Calculated properties

Task: estimate the PBEsol result for LaY5Ni4Au4 [P1].
Answer: density of states within about 0.4 eV of the Fermi energy 0.686 states/eV per atom and mixing enthalpy with respect to C2/m La3Ni2Au2 and C2/m Y3Ni2Au2 7.593 meV/atom

Task: estimate the LDA result for Si5CGe4 [#82].
Answer: computed width of the largest electronic gap close to E_F 0.534 eV and computed energy gap between occupied and unoccupied states 0.534 eV

Q: What does r2SCAN give for the (001) surface of Hf2N [Pnnm] (8.0 Å film)?
A: The density of states within about 0.2 eV of the Fermi energy is 0.697 states/eV per atom.

Task: estimate the PBEsol result for a neutral Sc vacancy (site 2 of 2) in Sc2SbS [R3m] (28-atom cell).
Answer: density of states within about 0.4 eV of the Fermi energy 0.649 states/eV per atom

Task: estimate the PBEsol result for a neutral V(Ir) center (next to 8 Al, 3 Cu and 3 Ir) in IrNi2CuAl4 [#25] (32 atoms per supercell).
Answer: density of states within about 0.4 eV of the Fermi energy 0.339 states/eV per atom

Q: What does r2SCAN give for Ti3Cu2AgAl9 [#146]?
A: The V/N is 17 Å³ per atom.

Task: estimate the r2SCAN result for a Ge(P) center in lacroixite (NaAlPO4F) (substituted fraction x = 1/4).
Answer: energy of substitution 5.4 eV

Task: estimate the PBEsol result for a Zn(Co) center in inverse Heusler Mn2CoGe [#216] (substituted fraction x = 1/8) (remark: doubtful).
Answer: unit-cell edge length a 5.672 Å, mean distance between the dopant and its 8 nearest neighbours 2.500 Å and volume change per atom 1.296 %

Task: estimate the HSEsol result for a (001) surface slab of CaMgF4 (thickness ≈ 8 Å, indices referred to the ordered cell, H substituted for the outermost F).
Answer: computed minimum vertical band gap 5.713 eV

Q: What does PBEsol give for MgHfTiO5 [#36] (remark: doubtful: two programs disagree under PBEsol)?
A: The extinction coefficient k at 193 nm is 1.109.

Q: What does rev-vdW-DF2 give for a neutral Pt vacancy (site 3 of 3) in Sc2Pt8As [P4/mmm] (33-atom cell)?
A: The density of states within about 0.4 eV of the Fermi energy is 0.432 states/eV per atom.

Task: estimate the SCAN+rVV10 result for a neutral Al(Au) center in Au2AgAl [#123] (32 atoms per supercell).
Answer: density of states within about 0.4 eV of the Fermi energy 0.273 states/eV per atom

Q: What does vdW-DF2 give for Mo5Si3 [C2/c]?
A: The density of states within about 0.4 eV of the Fermi energy is 0.670 states/eV per atom.

Task: estimate the r2SCAN+rVV10 result for a Pb(Bi) center in MnBiNbO5 [#1] (substituted fraction x = 1/4).
Answer: computed energy gap between occupied and unoccupied states 0.693 eV

Q: What does HSE06 give for a (010)-oriented surface of La3In2 [#71] (11.1 Å thick film) (remark: doubtful: it includes the strain energy of another functional's geometry)?
A: The surface energy per unit area is 1.0 J m⁻².

Q: What does PBEsol give for a N(O) center (site 1 of 3) in Mg5ZnO6 [#155] (substituted fraction x = 1/24)?
A: The computed width of the largest electronic gap close to E_F is 1.976 eV and the computed energy gap between occupied and unoccupied states is 0.363 eV.

Q: What does HSE06 give for a (100)-oriented surface of Hf5NbIn2 [#139] (10.8 Å thick film)?
A: The density of states within about 0.2 eV of the Fermi energy is 0.709 states/eV per atom.

Task: estimate the GW (G0W0 from r2SCAN) result for Ga substituting for Ca in CaF2 [Pnma] (1 in 8).
Answer: computed energy gap between occupied and unoccupied states 4.036 eV

Q: What does HSE06 give for a (110)-oriented surface of CoCu2Al4 [#12] (7.9 Å thick film)?
A: The computed energy band gap is 0.0 eV.

Q: What does OFR2 give for a neutral As(i) center in In6P3As2Sb [#6] (24 atoms per supercell)?
A: The computed energy gap between occupied and unoccupied states is 0.000 eV.

Q: What does v2-sregTM give for a Pd(Ir) center (12-fold site) in Hf3Ir5B2 [#127] (5% Pd doping)?
A: The density of states within about 0.4 eV of the Fermi energy is 0.342 states/eV per atom.

Task: estimate the PBEsol+D3(BJ) result for a neutral V(Ga) center (site 1 of 5) in ordered In0.375Ga0.625Te0.125Se0.875 [#156] (48-atom cell, μ_i = μ_i(pure element)) (remark: doubtful: it includes the strain energy of another functional's geometry).
Answer: defect formation energy 3.2 eV

Task: estimate the PBEsol result for a Ga(Si) center in Y5Si3 [#193] (substituted fraction x = 1/12).
Answer: energy of substitution 0.6 eV

Q: What does GW (G0W0 from r2SCAN) give for the (010) surface of GeSiO4 [Cmmm] (9.2 Å film)?
A: The computed minimum vertical band gap is 5.489 eV.